Simulation summary

Within HSE, monoclinic ordered AgAlTe0.5S1.5 (C2) is found to have a cell volume per atom of 23.5 Å^3/atom.
Within r²SCAN, orthorhombic AgMgPS4 (Pna21) is found to have a cell volume per atom of 22.0 Å^3/atom.
Within PBE0, triclinic barium strontium beryllium oxide Ba23Sr6BeO30 (P1) is found to have a cell volume per atom of 20.2 Å^3/atom.
TiMnSi2 (Pbam) was studied in r²SCAN, where its cell volume per atom equals 13.2 Å^3/atom.